Calculated properties

Q: What does HSE06 on r2SCAN+rVV10 geometries give for antipolar orthorhombic (Pbca) ZrO2 with Sc on 6.25% of the cation sites and compensating vacancies on 1.56% of the O sites (clamped to the polar phase's (111) plane at +2% biaxial strain, in its own lowest orientation, one quasi-random Zr30Sc2O63 cell) (remark: not checked against measurements)?
A: The total energy difference with respect to the Pca2_1 ferroelectric film is 6.0 meV per formula unit.

Task: estimate the HSE06 on r2SCAN+rVV10 geometries result for tetragonal P42/nmc Hf0.5Zr0.5O2 with Sc substituting 6.25% of the cation sites and charge-compensating vacancies on 1.56% of the O sites (polar-phase (111) in-plane lattice, ε∥ = +2%, this phase in its lowest-energy epitaxial orientation, single quasirandom Hf15Zr15Sc2O63 supercell) (remark: the same calculation in r2SCAN+rVV10 missed its lab check; the tetragonal cell is distorted, and is tetragonal only on average).
Answer: total energy difference with respect to the Pca2_1 ferroelectric film 19.7 meV per formula unit

Q: What does LDA give for monoclinic (P21/c) Hf0.5Zr0.5O2 with Y on 6.25% of the cation sites and compensating vacancies on 1.56% of the O sites (clamped to the polar phase's (001) plane at +1% biaxial strain, in its own lowest orientation, one quasi-random Hf15Zr15Y2O63 cell) (remark: not checked against measurements)?
A: The total energy difference with respect to the Pca2_1 ferroelectric film is -32.2 meV per formula unit.

Task: estimate the LDA result for the orthorhombic antipolar polymorph of Hf0.5Zr0.5O2 with Pbca symmetry (polar-phase (111) in-plane lattice, ε∥ = +2%, this phase in its lowest-energy epitaxial orientation, single quasirandom Hf16Zr16O64 supercell) (remark: not checked against measurements).
Answer: total energy difference with respect to the Pca2_1 ferroelectric film -7.3 meV per formula unit

Q: What does PBEsol give for monoclinic P21/c HfO2 with 3.12% cation-site Mg doping and 1.56% of O sites vacant for charge compensation (polar-phase (111) in-plane lattice, ε∥ = -1%, this phase in its lowest-energy epitaxial orientation, single quasirandom Hf31MgO63 supercell) (remark: not checked against measurements; the monoclinic phase is strongly distorted)?
A: The total energy difference with respect to the Pca2_1 ferroelectric film is 20.1 meV per formula unit.

Q: What does LDA give for the antipolar Pbca phase of ZrO2 with Ba substituted on 3.12% of the cation sites and 1.56% of the O sites vacant for charge compensation (polar-phase (001) in-plane lattice, ε∥ = 0%, this phase in its lowest-energy epitaxial orientation, single quasirandom Zr31BaO63 supercell) (remark: not checked against measurements)?
A: The total energy difference with respect to the Pca2_1 ferroelectric film is -12.2 meV per formula unit.

Q: What does r2SCAN give for monoclinic P21/c Hf0.5Zr0.5O2 with 6.25% cation-site Al doping and 1.56% of O sites vacant for charge compensation (polar-phase (001) in-plane lattice, ε∥ = 0%, this phase in its lowest-energy epitaxial orientation, single quasirandom Hf15Zr15Al2O63 supercell) (remark: not checked against measurements)?
A: The total energy difference with respect to the Pca2_1 ferroelectric film is -36.6 meV per formula unit.

Q: What does LDA give for Ge-substituted Pbca ZrO2 (antipolar orthorhombic), Ge/(all cations) = 6.25% (polar-phase (001) in-plane lattice, ε∥ = -1%, this phase in its lowest-energy epitaxial orientation, single quasirandom Zr30Ge2O64 supercell) (remark: not checked against measurements)?
A: The total energy difference with respect to the Pca2_1 ferroelectric film is 0.1 meV per formula unit.

Task: estimate the LDA result for the antipolar Pbca phase of ZrO2 with Mg substituted on 3.12% of the cation sites and 1.56% of the O sites vacant for charge compensation (polar-phase (111) in-plane lattice, ε∥ = 0%, this phase in its lowest-energy epitaxial orientation, single quasirandom Zr31MgO63 supercell) (remark: not checked against measurements).
Answer: total energy difference with respect to the Pca2_1 ferroelectric film -9.0 meV per formula unit

Task: estimate the r2SCAN result for the orthorhombic antipolar polymorph of HfO2 with Pbca symmetry (on a (111) polar-phase template at -2% epitaxial strain, each phase in its own minimum-energy orientation) (remark: not checked against measurements).
Answer: total energy difference with respect to the Pca2_1 ferroelectric film -23.0 meV per formula unit

Q: What does HSE06 on r2SCAN+rVV10 geometries give for tetragonal P42/nmc ZrO2 with Al substituting 6.25% of the cation sites and charge-compensating vacancies on 1.56% of the O sites (polar-phase (111) in-plane lattice, ε∥ = +2%, this phase in its lowest-energy epitaxial orientation, single quasirandom Zr30Al2O63 supercell) (remark: the same calculation in r2SCAN+rVV10 missed its lab check; the polar phase is strongly distorted; the tetragonal cell is distorted, and is tetragonal only on average)?
A: The total energy difference with respect to the Pca2_1 ferroelectric film is 1.1 meV per formula unit.

Task: estimate the r2SCAN+rVV10 result for ferroelectric orthorhombic (Pca2_1) HfO2 with 1.56% uncompensated oxygen vacancies (per O site) (constrained to polar-phase (001) (ε_biaxial = +2%), own most stable orientation, Hf32O63 per cell) (remark: not checked against measurements).
Answer: total energy difference with respect to the Pca2_1 ferroelectric film -10.9 meV per formula unit

Task: estimate the r2SCAN+rVV10 result for the orthorhombic antipolar polymorph of ZrO2 with Pbca symmetry (on a (111) polar-phase template at -1% epitaxial strain, each phase in its own minimum-energy orientation) (remark: not checked against measurements).
Answer: total energy difference with respect to the Pca2_1 ferroelectric film -17.1 meV per formula unit

Task: estimate the PBEsol result for polar o-Hf0.5Zr0.5O2 with 6.25% of the cations replaced by Gd and 1.56% of the O sites left vacant as compensation (polar-phase (111) in-plane lattice, ε∥ = -2%, this phase in its lowest-energy epitaxial orientation, single quasirandom Hf15Zr15Gd2O63 supercell) (remark: not checked against measurements).
Answer: total energy difference with respect to the Pca2_1 ferroelectric film -0.6 meV per formula unit

Q: What does PBEsol give for polar orthorhombic (Pca21) Hf0.5Zr0.5O2 with Ti on 6.25% of the cation sites (polar-phase (111) in-plane lattice, ε∥ = +1%, this phase in its lowest-energy epitaxial orientation, single quasirandom Hf15Zr15Ti2O64 supercell) (remark: not checked against measurements)?
A: The total energy difference with respect to the Pca2_1 ferroelectric film is 0.0 meV per formula unit.

Task: estimate the PBEsol result for Ce-substituted Hf0.5Zr0.5O2 (monoclinic, P21/c) with a Ce cation fraction of 6.25% (polar-phase (111) in-plane lattice, ε∥ = +1%, this phase in its lowest-energy epitaxial orientation, single quasirandom Hf15Zr15Ce2O64 supercell) (remark: not checked against measurements).
Answer: total energy difference with respect to the Pca2_1 ferroelectric film 24.0 meV per formula unit

Task: estimate the r2SCAN+rVV10 result for polar orthorhombic (Pca21) HfO2 with Ce on 6.25% of the cation sites (polar-phase (111) in-plane lattice, ε∥ = +2%, this phase in its lowest-energy epitaxial orientation, single quasirandom Hf30Ce2O64 supercell) (remark: not checked against measurements).
Answer: total energy difference with respect to the Pca2_1 ferroelectric film 0.0 meV per formula unit

Q: What does r2SCAN give for antipolar orthorhombic (Pbca) Hf0.5Zr0.5O2 with La on 6.25% of the cation sites and compensating vacancies on 1.56% of the O sites (clamped to the polar phase's (111) plane at -3% biaxial strain, in its own lowest orientation, one quasi-random Hf15Zr15La2O63 cell) (remark: not checked against measurements)?
A: The total energy difference with respect to the Pca2_1 ferroelectric film is 2.0 meV per formula unit.

Q: What does r2SCAN give for polar orthorhombic (Pca21) ZrO2 with Ti on 6.25% of the cation sites (clamped to the polar phase's (111) plane at -2% biaxial strain, in its own lowest orientation, one quasi-random Zr30Ti2O64 cell) (remark: not checked against measurements)?
A: The total energy difference with respect to the Pca2_1 ferroelectric film is -0.4 meV per formula unit.

Q: What does HSE06 on r2SCAN+rVV10 geometries give for antipolar orthorhombic (Pbca) ZrO2 with Ce on 6.25% of the cation sites (clamped to the polar phase's (001) plane at 0% biaxial strain, in its own lowest orientation, one quasi-random Zr30Ce2O64 cell) (remark: not checked against measurements)?
A: The total energy difference with respect to the Pca2_1 ferroelectric film is -2.1 meV per formula unit.

Task: estimate the r2SCAN result for polar orthorhombic (Pca21) HfO2 with Sr on 3.12% of the cation sites and compensating vacancies on 1.56% of the O sites (clamped to the polar phase's (111) plane at -3% biaxial strain, in its own lowest orientation, one quasi-random Hf31SrO63 cell) (remark: not checked against measurements).
Answer: total energy difference with respect to the Pca2_1 ferroelectric film -0.4 meV per formula unit

Task: estimate the LDA result for the antipolar Pbca phase of ZrO2 with Y substituted on 6.25% of the cation sites and 1.56% of the O sites vacant for charge compensation (polar-phase (001) in-plane lattice, ε∥ = -2%, this phase in its lowest-energy epitaxial orientation, single quasirandom Zr30Y2O63 supercell) (remark: not checked against measurements).
Answer: total energy difference with respect to the Pca2_1 ferroelectric film -39.4 meV per formula unit

Task: estimate the r2SCAN+rVV10 result for the antipolar Pbca phase of Hf0.5Zr0.5O2 with Mg substituted on 3.12% of the cation sites and 1.56% of the O sites vacant for charge compensation (polar-phase (001) in-plane lattice, ε∥ = -2%, this phase in its lowest-energy epitaxial orientation, single quasirandom Zr16Hf15MgO63 supercell) (remark: not checked against measurements).
Answer: total energy difference with respect to the Pca2_1 ferroelectric film -45.1 meV per formula unit

Q: What does r2SCAN+rVV10 give for ferroelectric orthorhombic (Pca2_1) HfO2 with 3.12% uncompensated oxygen vacancies (per O site) (constrained to polar-phase (001) (ε_biaxial = 0%), own most stable orientation, Hf32O62 per cell) (remark: not checked against measurements)?
A: The total energy difference with respect to the Pca2_1 ferroelectric film is 0.0 meV per formula unit.